Simulation summary

Task: estimate the r2SCAN result for Hf2Co2Pd [No. 127].
Answer: resistivity times mean free path along worst axis 23.1 ×10⁻¹⁶ Ω m²

Q: What does r2SCAN give for Fe5As4 [No. 87]?
A: The computed band gap is 0.00 eV.

Q: What does r2SCAN give for CsRbCuF6 [C2]?
A: The electron mass (at 21° from c) is 19 m_e, the electron mass (along b) is 26 m_e and the electron mass (at 19° from [101]) is 38 m_e.

Task: estimate the r2SCAN+U result for KFeInF6 [No. 15].
Answer: electron mass (along b) 0.61 m_e, electron mass (along a) 0.61 m_e and electron mass (along c) 0.76 m_e

Q: What does r2SCAN give for Sr2Au4Zn3Ge [No. 115]?
A: The states at the Fermi level is 0.33 per eV per atom.

Task: estimate the r2SCAN result for ordered Mg2.5Zn0.5In [No. 194].
Answer: permittivity at 633 nm (ε1) -22 and permittivity at 633 nm (ε2) 54

Task: estimate the r2SCAN result for Ga4Sb2O9 [No. 55].
Answer: energy above hull 0.0 meV/atom, cohesive energy 4.66 eV/atom, density 5.77 g/cm³ and formation energy with spin-orbit coupling -1.857 eV/atom

Task: estimate the r2SCAN+U result for MnHPO3 [No. 14].
Answer: largest spin moment within a sphere 4.20 μB, mean spin splitting in the top 1 eV of filled states 0.009 eV, mean spin splitting in the bottom 1 eV of empty states 0.015 eV and best other order less best altermagnet 1.3 meV per magnetic atom

Q: What does r2SCAN give for NbCr2P [No. 63]?
A: The interband ε2 (0.5 eV) is 90, the interband ε2 (0.75 eV) is 57, the interband ε2 (1 eV) is 42, the interband ε2 (1.25 eV) is 41, the interband ε2 (1.5 eV) is 24 and the interband ε2 (2 eV) is 24.

Q: What does r2SCAN give for BaInOsO6 [P312]?
A: The electrons per atom (filled shells, Ba 5p) is 5.9, the band centre from the valence band top (filled shells, Ba 5p) is -11.81 eV, the electrons per atom (filled shells, In 5s) is 0.5, the band centre from the valence band top (filled shells, In 5s) is -5.72 eV, the electrons per atom (filled shells, In 5p) is 0.6 and the band centre from the valence band top (filled shells, In 5p) is -4.68 eV.

Task: estimate the r2SCAN result for Sr2ZnAl2 [No. 12].
Answer: electrons per atom (filled shells, Zn 3d) 10, band centre from the Fermi level (filled shells, Zn 3d) -7.24 eV, electrons per atom (filled shells, Al 3p) 3.1 and band centre from the Fermi level (filled shells, Al 3p) -1.61 eV

Task: estimate the r2SCAN result for Y2CoRh [No. 38].
Answer: states at the Fermi level 0.35 per eV per atom